Simulation summary

When the (210) surface of ZrNiSn (Pnma) is calculated with r2SCAN, the specific surface energy is 1.5 J/m^2.
We ran r2SCAN on the (0001) surface of Ta3Hg2C2 (R-3m) and found that its specific surface energy is 0.6 J/m^2.
When the (01-12) surface plane of YLiO2 (R-3m) is calculated with r2SCAN (remark: perhaps lowered by a distortion), the specific surface energy is 0.9 J/m^2.
We ran r2SCAN+rVV10 on the (11-26) surface plane of InSBr (R3m) and found that its specific surface energy is 0.5 J/m^2.
When the (001) surface plane of TiHf2Te2 (I4/mmm) is calculated with r2SCAN+D4, the specific surface energy is 0.2 J/m^2.
We ran r2SCAN on the (110) surface plane of BiNa2KTe3 (P2_13) and found that its specific surface energy is 0.2 J/m^2.
When the (210) surface of NaNO3 (P4332) is calculated with r2SCAN+rVV10, the specific surface energy is 0.2 J/m^2.
When the (010) surface plane of Ga3InGe2S2 (Pc) is calculated with r2SCAN, the specific surface energy is 0.6 J/m^2.
We ran r2SCAN on the (101) surface of SrLa2Ga2O7 (I4/mmm) and found that its specific surface energy is 1.2 J/m^2.
We ran r2SCAN on the (100) surface plane of CaTlB5O10 (P2_1/c) and found that its specific surface energy is 0.8 J/m^2.
When the (01-15) surface of GaZr4N4 (R3m) is calculated with r2SCAN, the specific surface energy is 1.8 J/m^2.
When the (10-10) surface plane of Dy3Se4O12F (P6_3mc) is calculated with r2SCAN, the specific surface energy is 0.5 J/m^2.